With SevenNet-0 (machine-learned potential), we obtain for Li2AgAuO2 [Fmmm] an incompressibility of 54 GPa.